formula	system	method	remark	log10 of the equilibrium fractional coverage by the intact molecule, ignoring reactions (250 °C)
clean TiN(100) surface	bis(ethylcyclopentadienyl)ruthenium adsorbed on a full inhibitor layer of diethyl disulfide (bound by Et2S2 → 2 C2H5S*; 2.8 per nm²), less one molecule per cell,, 10 Pa gas pressure, 1.78 nm² cell	transition-state theory on rev-vdW-DF2//r²SCAN+rVV10	not checked against measurements; with estimated vibrations	-8.6
W (110), bare	HfCl4 adsorbed on a full inhibitor layer of 1-octanethiol (bound by OctSH → C8H17S* + ½ H2; 6.1 per nm²), 10 Pa gas pressure, 1.48 nm² cell	transition-state theory on optB88-vdW//r²SCAN+rVV10	not checked against measurements; with estimated vibrations	-9.5
amorphous HfO₂ with 6.7 OH/nm²	tetrakis(dimethylamido)hafnium adsorbed on a full inhibitor layer of butanoic acid (bound by nPrCOOH + OH* → C4H7O2* + H2O; 5.0 per nm²), less one molecule per cell,, 10 Pa gas pressure, 1.19 nm² cell	transition-state theory on r²SCAN+rVV10	not checked against measurements; one patch of a glass that a learned potential made; with estimated vibrations	-7.8
Ru (0001), bare	tricarbonyl(trimethylenemethane)ruthenium adsorbed on a full inhibitor layer of benzenethiol (bound by PhSH → C6H5S* + ½ H2; 1.9 per nm²), 10 Pa gas pressure, 1.57 nm² cell	transition-state theory on rev-vdW-DF2//r²SCAN+rVV10	not checked against measurements; with estimated vibrations	-9.6
Cu (110), bare	MoO2Cl2 adsorbed, 10 Pa gas pressure, 1.08 nm² cell	transition-state theory on rev-vdW-DF2//r²SCAN+rVV10	this method missed its lab check on desorption; a structure isn't fully relaxed	0.0
methylated amorphous SiO2 (a model of SiOCH), with 2.8 Si-CH3 and 1.4 OH per nm², carrying the product of O-H* + Mo(C6H6)2 → O-Mo(C6H6)(C6H6·H)*	H2 adsorbed, 10 Pa gas pressure, 1.45 nm² cell	transition-state theory on r²SCAN+rVV10	not checked against measurements; one patch of a glass that a learned potential made; the slab may have a lower form	-7.6